Computed values

When the nearest metal to an H on metal at an O vacancy holding one H (charge -1; with two electrons trapped on metals) in a-InGaZnO (In:Ga:Zn = 2:1:2) is calculated with LAK ΔSCF on r²SCAN geometries (remark: not checked against measurements; a learned potential made the glass; most sites may ionize in a larger cell; some sites aren't minima in HSE06; some sites include a lasting rearrangement of the glass; most sites are probably less stable than at charge +1), the 1σ spread of the In 3d core-level binding-energy shift over 10 sites where that atom is In is 0.19 eV.